Computed values

Calculations on triclinic Ca₁₅Ga(BO₃)(SeO₃)₁₅ (P1) with r2SCANh yield a volume per atom of 13.9 Å3/atom.
With r2SCAN+rVV10, we obtain for cubic AcP (Fm-3m) a volume per atom of 31.1 Å3/atom.